When PdNi$_{3}$Sr$_{2}$Sb$_{4}$ [P$\bar{4}$m2] is calculated with DFT-r2SCAN, the main component V$_{zz}$ of the EFG tensor at Sr is 0.86 ×10²¹ V/m², the EFG asymmetry (Sr) is 0.28, the Sr quadrupolar coupling magnitude is 6.31 MHz, the highest nuclear quadrupole resonance frequency of strontium is 1.04 MHz, the main component V$_{zz}$ of the EFG tensor at Pd is 0.86 ×10²¹ V/m² and the EFG asymmetry (Pd) is 0.00.

We ran DFT-HSE06 on U$_{2}$RaNa$_{2}$O$_{7}$ [I4/mmm] and found that its calculated smallest direct gap is 3.84 eV.

When Ag$_{2}$Ca$_{2}$Ge [C2/c] is calculated with DFT-r2SCAN, the bandwidth of hyperbolic dispersion is 0.00 eV and the mean imaginary part of the interband dielectric function from 800 to 2500 nm is 32.

When GaNi$_{7}$Sb$_{2}$ [I4/mmm] is calculated with DFT-r2SCAN, the Sb quadrupolar coupling magnitude is 142 MHz and the highest nuclear quadrupole resonance frequency of antimony is 42.5 MHz.

When In$_{2}$ErTlBr$_{6}$ [R3] is calculated with r2SCAN+rVV10, the effective mass of holes in the a–b plane is 3.7 m₀ and the hole effective mass along c is 2.4 m₀.

We ran DFT-r2SCAN on NiCe$_{4}$OS$_{6}$ [P6$_{3}$mc] and found that its formation energy per atom is -2.28 eV atom⁻¹.

When WV$_{8}$Ta$_{3}$ [P3m1] is calculated with DFT-r2SCAN, the interband part of Im ε(ω) at a photon energy of 0.5 eV is 57, the interband part of Im ε(ω) at a photon energy of 0.75 eV is 49, the interband part of Im ε(ω) at a photon energy of 1 eV is 47, the interband part of Im ε(ω) at a photon energy of 1.25 eV is 44, the interband part of Im ε(ω) at a photon energy of 1.5 eV is 41 and the interband part of Im ε(ω) at a photon energy of 2 eV is 38.

When Rh5IrPt4 [P4/mmm] is calculated with DFT-r2SCAN, the stiffness matrix element C$_{11}$ is 474 GPa, the stiffness matrix element C$_{12}$ is 161 GPa, the stiffness matrix element C$_{13}$ is 205 GPa, the stiffness matrix element C$_{33}$ is 382 GPa, the stiffness matrix element C$_{44}$ is 147 GPa and the stiffness matrix element C$_{66}$ is 107 GPa.

When Na3Ga(PO4)2 [P-1] is calculated with DFT-r2SCAN, the shortest P–O bond length is 1.51 angstrom, the shortest Ga–O bond length is 1.88 angstrom and the shortest Na–O bond length is 2.24 angstrom.

We ran DFT-r2SCAN on Zn$_{2}$PbCs$_{3}$F$_{9}$ [P$\bar{3}$m1] and found that its formation energy per atom is -2.76 eV atom⁻¹.

We ran DFT-r2SCAN on K$_2$ZnNp$_3$O$_{12}$ [C2/m] and found that its electron effective mass along [010] is 21 m₀.

We ran r2SCAN+rVV10 on C$_{22}$H$_{26}$F$_{4}$I$_{2}$N$_{4}$O$_{2}$ [P$\bar{1}$] and found that its shortest H–N bond length is 1.02 angstrom, its shortest C–H bond length is 1.08 angstrom, its shortest C–O bond length is 1.24 angstrom, its shortest C–N bond length is 1.33 angstrom, its shortest C–F bond length is 1.34 angstrom and its NN C–C separation is 1.38 angstrom.

We ran r2SCAN+rVV10 on NbTl$_{3}$S$_{4}$ [I$\bar{4}$3m] and found that its main component V$_{zz}$ of the EFG tensor at Tl is -13.9 ×10²¹ V/m², its EFG asymmetry (Tl) is 0.00, its main component V$_{zz}$ of the EFG tensor at Nb is 0.00 ×10²¹ V/m², its main component V$_{zz}$ of the EFG tensor at S is -2.32 ×10²¹ V/m², its EFG asymmetry (S) is 0.00 and its S quadrupolar coupling magnitude is 3.90 MHz.

When SrAgAlSn2 [I-4m2] is calculated with DFT-r2SCAN, the small-sphere absorption in water over the 400–700 nm range is 12 μm²/μm³ and the small-sphere absorption in water over the 700–1350 nm range is 5.8 μm²/μm³.

When C$_{8}$H$_{11}$Cl$_{2}$O$_{2}$PPd [P$\bar{1}$] is calculated with r2SCAN+rVV10, the atomic volume is 11.2 Å^3/atom.

We ran DFT-r2SCAN on Al$_{3}$RuHf [Pm$\bar{3}$m] and found that its formation energy per atom is -0.57 eV atom⁻¹.

When YPdAu [I4mm] is calculated with DFT-r2SCAN, the interband part of Im ε(ω) at a photon energy of 0.5 eV is 14, the interband part of Im ε(ω) at a photon energy of 0.75 eV is 21, the interband part of Im ε(ω) at a photon energy of 1 eV is 29, the interband part of Im ε(ω) at a photon energy of 1.25 eV is 26, the interband part of Im ε(ω) at a photon energy of 1.5 eV is 23 and the interband part of Im ε(ω) at a photon energy of 2 eV is 7.8.

We ran r2SCAN+rVV10 on Hg$_{3}$TlCl$_{7}$ [C2/m] and found that its effective mass of electrons is 0.72 m₀.

When Zr2Rh3Al [P63/mmc] is calculated with DFT-r2SCAN, the D(E$_{F}$) is 0.66 per eV per atom.

We ran r2SCAN+rVV10 on CuNi$_{2}$Ba$_{2}$ [R$\bar{3}$m] and found that its mean Ba Bader volume is 44.2 Å3, its mean Ni Bader volume is 16.5 Å3 and its mean Cu Bader volume is 17.4 Å3.

We ran DFT-r2SCAN on RhZn5 [P-62m] and found that its Rh 4d PDOS at E$_{F}$ (states/eV/Rh atom) is 0.56 and its Zn 3d PDOS at E$_{F}$ (states/eV/Zn atom) is 0.010.

When sodium tetrachlorobismuthate (NaBiCl$_{4}$) [C2/c] is calculated with DFT-HSE06, the calculated energy gap is 4.82 eV.

We ran DFT-HSE06 on KAcZnS3 [P21/m] and found that its calculated energy gap is 3.60 eV.

We ran DFT-r2SCAN on YMg [Cmmm] and found that its mean Y Bader volume is 26.4 Å3 and its mean Mg Bader volume is 28.2 Å3.